Simulation summary

r2SCAN predicts that Ni3N in P6322 has a states at the Fermi level of 0.53 per eV per atom.

r2SCAN gives CaPd3 in R-3m, no. 166 a states at the Fermi level of 0.74 per eV per atom.

r2SCAN predicts that Mo3Rh5 in Cmmm, no. 65 has a states at the Fermi level of 0.77 per eV per atom.

r2SCAN gives CoPdGe2 in Pmc2_1, no. 26 a states at the Fermi level of 0.15 per eV per atom.

r2SCAN predicts that Sr4Rh7P6 in Im-3m has a states at the Fermi level of 0.26 per eV per atom.

r2SCAN predicts that Pt2Ag3Zn4 in C2/m has a states at the Fermi level of 0.24 per eV per atom.

r2SCAN predicts that Y2Rh5P2 in P4/mmm, no. 123 has a states at the Fermi level of 0.36 per eV per atom.

r2SCAN gives HfZrPd2Cu2Ga2 in P-4m2, no. 115 a states at the Fermi level of 0.33 per eV per atom.